Calculated properties

With r2SCAN, we obtain for tetragonal KScTe2 [I4/mcm] a density of 3.93 g/cm³, an energy above competing phases of 151 meV/atom and a cohesive energy of 3.69 eV/atom.

Calculations on trigonal Na2Ti4O9 [P-3c1] with r2SCAN+rVV10 yield a density of 3.93 g/cm³, an energy above competing phases of 157 meV/atom and a cohesive energy of 6.15 eV/atom.

Calculations on orthorhombic PbO [Aem2] with r2SCAN+rVV10 yield a density of 9.91 g/cm³, an energy above competing phases of 36 meV/atom and a cohesive energy of 4.21 eV/atom. In the lab, PbO (phase not stated) shows a density of 9.5 g/cm³ (293 K) and a cohesive energy of 661.5 kJ/mol (298 K).

With r2SCAN+rVV10, we obtain for trigonal Mg9W4Mo4(OH)2N16 [P-3m1] a density of 7.70 g/cm³, an energy above competing phases of 35 meV/atom and a cohesive energy of 5.58 eV/atom.

With r2SCAN+U, we obtain for monoclinic Zn4Mn3Fe4O16 [Cm] a density of 5.23 g/cm³ and an energy above competing phases of 46 meV/atom.

With r2SCAN, we obtain for tetragonal Pd5SnTe2 [I4/mmm] a density of 9.49 g/cm³, a cohesive energy of 3.84 eV/atom and a states at Fermi level of 0.515 per eV per atom.

With r2SCAN, we obtain for W24Mo3TcGeAs [P4mm] a density of 17.35 g/cm³ and a states at Fermi level of 0.44 per eV per atom.

With r2SCAN, we obtain for tetragonal NdCdAsO [P4/nmm] a density of 7.16 g/cm³ and an energy above competing phases of -36 meV/atom.

Calculations on orthorhombic BaPd2Sn [Pnma] with r2SCAN yield a density of 7.71 g/cm³, an energy above competing phases of 53 meV/atom, a cohesive energy of 4.08 eV/atom and a states at Fermi level of 0.42 per eV per atom.

With r2SCAN, we obtain for tetragonal Mg2Rh2Al [I4/mmm] a density of 6.08 g/cm³, an energy above competing phases of -1 meV/atom, a cohesive energy of 4.32 eV/atom and a states at Fermi level of 0.18 per eV per atom.

Calculations on tetragonal ScHfP2 [P4/nmm] with r2SCAN+rVV10 yield a density of 6.55 g/cm³, an energy above competing phases of 24 meV/atom, a cohesive energy of 6.08 eV/atom and a states at Fermi level of 0.26 per eV per atom.

Calculations on NbCl5 [C2/m] with r2SCAN+rVV10 yield a density of 2.88 g/cm³, an energy above competing phases of -195 meV/atom and a cohesive energy of 3.80 eV/atom. In the lab, it shows a density of 2.75 g/cm³ (given as specific gravity).

With r2SCAN, we obtain for triclinic MgAl3PTe4 [P1] a density of 4.04 g/cm³, an energy above competing phases of 38 meV/atom and a cohesive energy of 3.46 eV/atom.

With r2SCAN, we obtain for orthorhombic Ca4MgTe3Se2 [Immm] a density of 4.19 g/cm³, an energy above competing phases of 46 meV/atom and a cohesive energy of 4.06 eV/atom.

With r2SCAN, we obtain for orthorhombic Hf2NbC2N [Immm] a density of 11.45 g/cm³, an energy above competing phases of 47 meV/atom, a cohesive energy of 7.74 eV/atom and a states at Fermi level of 0.27 per eV per atom.

Calculations on spinel GeSi2N4 with r2SCAN yield a density of 5.00 g/cm³, an energy above competing phases of 99 meV/atom and a cohesive energy of 5.42 eV/atom.